Calculated properties

Task: estimate the LC-ωPBE result for TlAlPAs (space group R3m).
Answer: theoretical bandgap energy 5.53 eV

Q: What does PET-OMat-S (machine-learned potential) give for LiBaTlSb2 (space group I-4m2)?
A: The G_H is 7.41 GPa, the Young's modulus (Voigt–Reuss–Hill average) is 20.50 GPa, the single-crystal elastic constant C11 is 40.91 GPa, the single-crystal elastic constant C12 is 18.30 GPa, the single-crystal elastic constant C13 is 22.45 GPa and the single-crystal elastic constant C33 is 58.30 GPa.

Task: estimate the BEEF-vdW result for ZrCo3Si2 (space group P6/mmm).
Answer: E_form -0.64 eV per atom

Q: What does WC give for NbNiGe (space group P6_3mc) (on the lattice of ZrNiGe)?
A: The theoretical bandgap energy is 0.00 eV.

Task: estimate the AM05+SOC result for MnCo2Pd (space group P4mm).
Answer: electronic density of states near the Fermi level (within about 0.2 eV) 0.793 states/eV per atom, maximum local spin moment 3.378 Bohr magnetons and magnitude of the largest atomic orbital magnetic moment 0.083 Bohr magnetons

Q: What does DFT-HSE06 give for HfTi2SnC4 (space group P3m1) (remark: doubtful: it includes the strain energy of another functional's geometry)?
A: The E_form is -0.08 eV per atom.

Q: What does DFT-HSE06 give for ZrNiCuSi2 (space group I-4m2)?
A: The lowest zone-centre optic mode frequency (negative when imaginary) is 164.9 1/cm.

Q: What does DFT-r2SCAN give for TaPt5 (space group Cmmm) (at 8 GPa)?
A: The atomic volume is 15.1 Å³ per atom.

Q: What does DFT-HSE06 give for ordered LiIn0.5Al0.5S2 (space group I-42m)?
A: The D_calc is 2.804 g/cm^3, the average nearest-neighbor distance ⟨d_NN⟩ is 2.330 Å, the cell length a is 5.413 Å, the unit-cell parameter c is 11.48 Å and the mean S–neighbor distance (4 nearest neighbors) is 2.394 Å.

Q: What does DFT (LDA) give for HfTaNb (space group Imma)?
A: The E_form is 0.07 eV per atom.

Q: What does rVV10 give for Ge2Sc2S2Te3 (space group R3m)?
A: The bulk modulus is 44 GPa.

Q: What does DFT-r2SCAN give for ZnPb3S4 (space group C2/m) (remark: doubtful: it relaxed to a cell whose proportions differ from the given one's by over 8%)?
A: The theoretical bandgap energy is 0.97 eV.